Simulation summary

crystal  space group  functional  ħω_p (directional average) [eV]  ⟨ρλ⟩ (orientational average) [10⁻¹⁶ Ω m²]  in-plane ρ0 × λ (⊥ c) [10⁻¹⁶ Ω m²]
NiZrSi4  R-3m  r²SCAN  3.287  25.88  34.13